Computed values

## GaN (P63mc) with Mn on 2.78% of the Ga sites (1.2×10²¹ cm⁻³), periodic array of neutral dopants, at the undoped r2SCAN lattice, site symmetry 3m, no spin-orbit coupling
HSE06 on r2SCAN geometries results
remark: not checked against measurements
computed mean E − E_VBM of the lowest majority-spin Mn d level in the gap: 0.57 eV
computed bottom of the lowest majority-spin Mn d level in the gap (above the valence band edge): 0.50 eV
computed top of the lowest majority-spin Mn d-derived in-gap level above the valence band maximum: 0.59 eV
filling of the lowest spin-majority Mn d state in the bandgap: 100 %
share on Mn of the lowest majority-spin Mn d level in the gap: 39 %